Simulation summary

Within DFT-HSE06, Pb₃Sn₂S₂Se₃ (R3m, rhombohedral) is found to have a computed minimum direct band gap of 0.350 eV. Within DFT-PBEsol, ordered Rb₁.₅K₀.₅Te (P-4m2, tetragonal) is found to have a softest optical mode frequency at q = 0 (negative if unstable) of 47.52 cm⁻¹, a mean electronic dielectric constant ε_∞ of 3.526 and a long-wavelength index of refraction (isotropic average) of 1.878.